crystal	symmetry	case	functional	E$_{form}$ [eV atom⁻¹]	observed
tetragonal La$_4$P$_3$S$_2$Th	#139	-	DFT (PBEsol)	-1.86	-
tetragonal PdPt$_6$Th$_2$U	#139	-	r²SCAN+rVV10	-1.10	-
Sb6O13	Imm2	-	DFT (PBEsol)	-1.33	Sb6O13 (Fd-3m): formation enthalpy = -2805.8 kJ/mol (298 K)
rhombohedral B$_6$Ca$_2$Ir$_9$	#166	-	DFT (PBE)	-0.45	-
LiLuGeO4	I-4	-	DFT (r2SCAN)	-2.57	-
tetragonal Cu$_2$O$_4$V	#141	-	DFT (r2SCAN)	-1.59	-
Rb2LiUH6	Fm-3m	-	DFT (r2SCAN)	-0.15	-
PtTeCl	P-1	-	r²SCAN+D4	-0.37	-
cubic tetrafluorosilane	#217	-	r²SCAN+rVV10	-3.40	-
ScSnSe2Br	Pnma	-	DFT (PBE)	-1.20	-
Fe5Be2P	I4/mmm	-	DFT (r2SCAN)	-0.06	-
cubic B$_6$Co$_8$Nb$_2$Ni$_{13}$	#225	-	DFT (PBEsol)	-0.35	-
orthorhombic BLiSi$_2$	#19	spin-unpolarized	DFT (r2SCAN)	-0.08	-
hexagonal S$_4$SnTi$_5$	#187	-	DFT (PBE)	-1.25	-
tetragonal AuClCs$_2$	#123	-	r²SCAN+rVV10	-1.32	-
triclinic Cu$_3$LiP$_8$	#2	-	hybrid DFT (HSE06)	-0.26	-